Calculated properties

| Crystal | Space group | Case | Functional | Remark | Result |
|---|---|---|---|---|---|
| tantalum (Ta) | Im-3m | substitutional Si on the Ta site at the 1/2⟨111⟩ 71° mixed dislocation, Burgers vector 1/2⟨111⟩, line along ⟨111⟩, glide plane (110), one defect per 8.5 Å of line | GGA-PBEsol | - | shortest bond length of Si at the dislocation core 2.54 Å; Löwdin charge on Si at the dislocation core -0.26 e; core-centre distance of the minimum-energy site 1.4 Å; excess Voronoi cell volume at its preferred segregation site in the solute-free core -4.4 % |
| a Si dangling bond (backed by three Si) with added H near the interface of HfO2/SiO2 on Si(001) | - | 0.7 Å into the Si from interface 4, the lower (001) face of Si against SiO2 | r²SCAN | one site in one model; shallow levels aren't counted; a lower structure may be missing | stable charge q for EV ≤ EF ≤ EC of Si 0.00 e |
| a 3-atom In cluster on TiN(111), with a full layer of NH in the places of the next N | - | unreacted with the surface | RPBE | the same calculation in r2SCAN+rVV10 missed its lab check; an idealized termination | energy change on going from the flat-lying to the heaped or upright form -0.18 eV |
| cubic yttrium oxide | - | V_Y–V_O complex, charge 0, spin 1/2, on the Y site with 6 O at a mean 2.28 Å, about C1 symmetry, nucleus: Y with 6 O at 2.21 to 2.36 Å, 2.34 Å from the atom with the most spin | PBEsol on HSE06 geometries | this charge is never the stable one; the isotropic part lacks core polarization | isotropic HFCC of ⁸⁹Y 5.55 MHz; anisotropic ⁸⁹Y hyperfine parameter b (A∥ = a + 2b) 0.08 MHz |
| gaseous AlCl | - | name: aluminium monochloride | binary-encounter-Bethe (BEB) theory on G0W0 levels//ωB97X-D3(BJ) | not checked against measurements | electron ionization (EI) cross-section peak energy 56 eV |
| the reaction SiH2I2* → SiHI2* + H* on Co/Si-terminated CoSi(100) precovered with 0.6 iPr-dad per nm² | - | 1.56 nm² cell, iPr-dad: 1,4-diisopropyl-1,4-diazabutadiene | RPBE//rev-vdW-DF2 | not checked against measurements; an adsorbed state may be short-lived; it may split as it lands | surface reaction energy ΔE, each adsorbate in its own cell -0.05 eV |
| heavily Ga-doped Si3Ge (P-4m2) with 1.56% substitution on the Ge sublattice (1.9×10²⁰ cm⁻³) | - | ordered alloy, periodic array of neutral dopants, at the undoped r2SCAN lattice, no spin-orbit coupling | LAK on r2SCAN geometries | not checked against measurements | hole Fermi energy measured down from the top of the valence band 0.111 eV; EC − EF 1.008 eV |
| F-terminated m-HfO2(-111) (18.3 F nm⁻²) | - | C atom (bonded to 3 F and C) of intact adsorbed CF3COOH, coverage 0.76 per nm² | HSE06 ΔSCF on r2SCAN+rVV10 geometries | its lab check passed, but had no case like this; the surface is metastable, as it has a lower form; a bond of the surface opens | BE(C 1s) relative to E_vac of the surface prior to adsorption (single-line experimental calibration) 299.33 eV |
| Zn4SeS3 | P-43m | Te_Se center, an ordered alloy, in the growth that favours it most, with chemical potentials relative to the elements of 0 eV for Te and -0.56 eV for Se | r2SCAN with HSE06 band edges | the defect may not keep this charge in a larger cell; not checked against measurements | energy of formation for net charge +1 with the electron chemical potential at the VBM 0.81 eV |
| polar orthorhombic (Pca21) ZrO2 with Ga on 6.25% of the cation sites and compensating vacancies on 1.56% of the O sites | - | (001) film at +2% biaxial strain, one quasi-random Zr30Ga2O63 cell | HSE06 on r2SCAN+rVV10 geometries | not checked against measurements | theoretical bandgap energy (counting any defect levels) 5.0 eV |
| A-lanthanum oxide | - | H_i–Si_La complex, charge +2 | r²SCAN | - | Q_La (Bader, single atom at r = 3.3 Å from the defect centre) 2.11 e; Q_O (Bader, single atom at r = 3.5 Å from the defect centre) -1.40 e; average partial charge from Bader analysis of 2 lanthanum atoms 3.6 Å away from the defect center 2.12 e; average partial charge from Bader analysis of 2 oxygen atoms 3.7 Å away from the defect center -1.36 e; average partial charge from Bader analysis of 2 lanthanum atoms 3.9 Å away from the defect center 2.10 e; average partial charge from Bader analysis of 2 lanthanum atoms 4.6 Å away from the defect center 2.11 e |
| amorphous indium zinc oxide with an atomic In:Zn ratio of 1:3 | - | In atom (bonded to 5 O at 2.09 to 2.31 Å), defect-free, quenched sample 6 | LAK on r2SCAN geometries | such values missed their lab check, which had only other elements; a learned potential made the glass | quadrupole coupling constant C_Q of ¹¹⁵In -180 MHz |